First-principles data

- SiH3(NMe2) adsorbed on fluorinated monoclinic HfO2(-111), with 18.3 F per nm², coverage 0.76 per nm², intact: ωB97M-V//r2SCAN+rVV10 (remark: not checked against measurements; the surface is metastable, as it has a lower form; a bond of the surface opens) adsorption energy (negative if bound) -1.02 eV
- Si(100)-(2×1) with one OH and one H coadsorbed on each dimer in a non-alternating arrangement along the row, B atom (bonded to 3 H, and to O of the surface) of intact adsorbed BH3, coverage = 0.85/nm2: HSE06 ΔSCF on r2SCAN+rVV10 geometries (remark: its lab check passed, but had no case like this) boron 1s ionisation energy referred to the adsorbate-free surface's vacuum level after calibration against a single measured line 193.32 eV
- α-Al2O3 (space group R-3c, No. 167), Al self-interstitial (Al_i), charge 0, spin 1/2, about C3 symmetry, nucleus: O with 3 Al at 1.75 to 1.80 Å, 2.94 Å from the atom with the most spin, mean of 3 alike: hybrid DFT (HSE06) (remark: the state is in doubt) principal component of A(¹⁷O) with the smallest absolute value -34.7 MHz, ¹⁷O principal hyperfine coupling constant (middle by magnitude) -35.1 MHz, ¹⁷O principal hyperfine coupling constant (largest in magnitude) -56.2 MHz, core correction A1c to the ¹⁷O Fermi-contact hyperfine coupling 4.98 MHz
- an O vacancy in amorphous InGaZnO4 of low density (5.53 g/cm³), 32 sampled sites that can trap electrons, Fermi level at the conduction band minimum: HISS (remark: a learned potential made the glass; not checked against measurements) sites stable in the 0 charge state, as a share of all sites 94 %, sites stable in the +2 charge state, as a share of all sites 6 %
- amorphous SiO2 surface with 4.1 OH groups per nm², band of the antisymmetric deformation of CH3 bonded to N (mixed with the antisymmetric deformation of CH3 bonded to C; scissor of CH2 bonded to C and N; 6 modes per cell) at the reacting site after the step O-H* + Hf(NEtMe)4 → O-Hf(NEtMe)3* + HNEtMe, 1.5 nm² per periodic cell: r2SCAN+rVV10 (remark: such values missed their lab check in r2SCAN+rVV10; one small patch, and a learned potential made the glass; the product may have lower forms) intensity-weighted mean harmonic frequency 1469 cm^-1, harmonic band position after H → D exchange 1052 cm^-1
- AlH3Br_ads on tungsten (110): optB88-vdW//rev-vdW-DF2 (remark: the same calculation in rev-vdW-DF2 missed its lab check) energy of formation from Al(s), HBr(g) and H2(g) -4.16 eV
- CO2_ads on ruthenium (10-11): rev-vdW-DF2 (remark: this method missed its lab check on binding energies) harmonic Gibbs free energy of adsorption at 10 Pa and 200 °C 0.31 eV, harmonic Gibbs free energy of adsorption at 10 Pa and 300 °C 0.56 eV, harmonic Gibbs free energy of adsorption at 10 Pa and 400 °C 0.81 eV
- wurtzite AlN(0001) film sandwiched between Nb-terminated NbN(111) electrodes under short-circuit conditions, single-domain slab with 8 cation planes, NbN in the NaCl structure strained to fit it, atomically abrupt interfaces: PBEsol on r2SCAN+rVV10 geometries (remark: the same calculation in r2SCAN+rVV10 missed its lab check; an electrode reconstructed; includes any change in the interface's bonding) change in electron Schottky barrier height on polarization reversal (P away from minus toward the electrode) 0.49 eV
- amorphous multicomponent oxide with In, Ga and Zn cations in a mole ratio of 2:1:3, O atom (bonded to 4 In; 3.93 Å from the defect) at an O vacancy (charge 0; the missing O was bonded to 1 In, 1 Ga and 2 Zn; nearest metals Ga at 1.7 Å, In at 1.9 Å, Zn at 2.0 Å, Zn at 2.6 Å and Ga at 2.8 Å): LAK on r2SCAN geometries (remark: such values missed their lab check; a learned potential made the glass; it may ionize in a larger cell) C_Q(¹⁷O) -1.28 MHz
- amorphous multicomponent oxide with In, Ga and Zn cations in a mole ratio of 4:1:1, O atom (bonded to 4 In at 2.16 to 2.45 Å), quenched, defect-free, sample ID 3: LAK on r2SCAN geometries (remark: such values missed their lab check; a learned potential made the glass) C_Q(¹⁷O) 1.51 MHz
- the reaction Ir(EtCp)(cod)* → Ir(EtCp)* + cod* on Ir(111) precovered with 7.4 O per nm², 1.61 nm² cell, cod: 1,5-cyclooctadiene: optB88-vdW//rev-vdW-DF2 (remark: the same calculation in rev-vdW-DF2 missed its lab check on clean surfaces' barriers; DFT didn't follow the whole path; it binds differently on the clean surface; the clean surface's value is doubtful) change in transition-state energy from the clean surface, with both energies relative to the gas -0.08 eV
- gaseous MnBr(CO), name: bromo(carbonyl)manganese: r2SCAN-D4//ωB97X-D3(BJ) (remark: not checked against measurements; the ion may have a lower form) EA_ad 1.53 eV, vertical electron detachment energy of the anion 1.76 eV